Simulation summary

compound & symmetry & theory & mean Bader charge (La) [e] & mean Bader charge (Nb) [e] & mean Bader charge (Ge) [e] \\
\hline
LaNb2Ge2 & I4/mmm & r2SCAN & 1.49 & 0.54 & -1.29 \\